According to rev-vdW-DF2, NbRuSi [P6̄m2] (+1% biaxial strain in the (10-10) plane) has a volume of 15 Å3/atom.
According to MACE-MPA-0 (machine-learned potential), In₂CuGa₃O₆ [C2/m] has a softest optical mode frequency at q = 0 (negative if unstable) of 56.12 cm-1.
At the PET-OMat-S (machine-learned potential) level, LiNbSO₆ [R3] (remark: without LO-TO splitting) shows a highest Γ-point phonon frequency of 894 cm-1.
According to WC, SrMgZnGa₂ [I4̄m2] (at 2 GPa) has a computed bandgap of 0.0 eV.
According to rev-vdW-DF2, Zr₂WN₃ [P3̄m1] has a density of states N(E) averaged over approximately E_F ± 0.2 eV of 0.449 states/eV per atom.
According to DFT-PBEsol, ordered Mg₀.₂Cd₀.₈Se [I4̄m2] (remark: without LO-TO splitting) has a highest Γ-point phonon frequency of 295 cm-1.
According to TM, AlNbO4 [I41md] has a volume of 10 Å3/atom.
At the MACE-MPA-0 (machine-learned potential) level, ZrInZn₂ [I4̄m2] shows an elastic constant C44 of 23.40 GPa, a VRH Poisson's ratio of 0.381, an aggregate compressional wave velocity V_P of 3.822 km/s, a polycrystalline transverse sound velocity of 1.678 km/s and a Debye temperature from elastic constants of 210.2 K.
According to DFT-HSE06, VPd₃ [Pm3̄m] (+0.75% uniaxial strain along [111]) (remark: not the ground state; doubtful) has a softest optical mode frequency at q = 0 (negative if unstable) of 105.9 cm-1.
At the DFT-r2SCAN level, Al₃InS₄Se₂ [Cm] shows a softest optical mode frequency at q = 0 (negative if unstable) of 53.49 cm-1.
At the HSE06+BSE level, BeAg₂I₃Br [Cm] shows an index of refraction at 589 nm (excitons included) of 2.224.
According to DFT-HSE06, TiOs₂Pb [Fm3̄m] has a softest optical mode frequency at q = 0 (negative if unstable) of 168.7 cm-1.